Computed values

Ru migration by the vacancy mechanism in Cu [Fm-3m] (on Cu's site, paired with a vacancy of Cu) was studied in optB86b-vdW on r2SCAN geometries, where its magnetic moment of Ru at the transition state equals 0.0 μB.